Simulation summary

Crystal, Symmetry, Case, Theory, Remark, Result
Zn2Sn3Ta2O13, P-1, -, r2SCAN meta-GGA, -, bulk modulus 150 GPa
BaSrTeSe, R3m, -, HSE06 hybrid DFT, -, computed least direct gap 2.96 eV; computed band gap with spin-orbit coupling 2.16 eV
Na2HgGeO4, Pmn21, -, r2SCAN meta-GGA, -, volume 14.7 Å³/atom
orthorhombic Bi1 Ni1 Sr2, #62, -, GGA-PBEsol, -, density 6.17 g/cm³; energy above competing phases 141 meV/atom; states at Fermi level 0.65 per eV per atom
orthorhombic Co4 Mg3 Mn1 Ni1, #74, -, r2SCAN meta-GGA, -, largest atomic moment 3.43 μB; magnetisation 0.95 T; size of the spin polarisation at Fermi level 38 %; lead of parallel spins over the best other order 39 meV per magnetic atom
CdI2-type manganese(IV) oxide, -, -, r²SCANh, -, net magnetic moment 1.00 μB/atom
tetragonal B1 Co1 La2 Zn1, #129, -, r²SCAN+rVV10, -, shear modulus 42 GPa; Young's modulus 97 GPa
trigonal B8 Bi1 Tl1 Zr5, #156, -, r²SCAN+rVV10, -, elongation of the equilibrium shape 1; share of the equilibrium shape on its main form of face 84 %; mean surface energy of the equilibrium shape 0.59 J/m²
tetragonal Be2 Ge1 P4 Si1(114) surface, #121, -, r²SCAN+rVV10, may be polar, surface energy 1.51 J/m2
hexagonal In1 Ir1 Sm1, #189, -, r2SCAN meta-GGA, -, bulk modulus 115 GPa
monoclinic Ge3 La5(11-1) surface, #12, -, r2SCAN meta-GGA, -, work function 2.51 eV
triclinic S13 V7, #1, -, r2SCAN meta-GGA, -, volume 18.1 Å³/atom
cubic Al1 Ga16 Os6 Sc6, #225, -, r2SCAN meta-GGA, -, density 8.76 g/cm³; energy above competing phases 59 meV/atom; cohesive energy 4.68 eV/atom; states at Fermi level 0.42 per eV per atom
CaO3, P-421m, -, r²SCAN+rVV10, -, density 3.46 g/cm³; energy above competing phases 159 meV/atom; cohesive energy 4.22 eV/atom
monoclinic Al2 Be1 O6 Si1, #14, -, r²SCAN+rVV10, -, shear modulus 142 GPa; Young's modulus 351 GPa
rhombohedral Na1 Te2 Y1(10-14) surface, #166, -, r²SCAN+rVV10, -, ionization energy 5.09 eV
Zr6O2N5, R-3m, -, r2SCAN meta-GGA, -, bulk modulus 137 GPa
monoclinic Al5 In1 Se12 Zn3, #5, -, r²SCAN+rVV10, -, bulk modulus 46 GPa
monoclinic Hg1 Li2 S2 Si1 Te2, #5, -, r2SCAN meta-GGA, -, volume 25.1 Å³/atom
Au2Ta12N11, R-3m, -, r2SCAN meta-GGA, -, volume 11.6 Å³/atom
Li2O, P42/mnm, (100) surface, r2SCAN meta-GGA, -, surface energy 0.94 J/m2
tetragonal Be1 Hg1 Te2, #122, -, HSE06 hybrid DFT, -, computed band gap 1.90 eV
tetragonal Cr1 Ge2, #140, -, r2SCAN meta-GGA, -, bulk modulus 70 GPa
tetragonal Ag1 In2 Th4 Zr1, #140, -, r2SCAN meta-GGA, -, volume 27.6 Å³/atom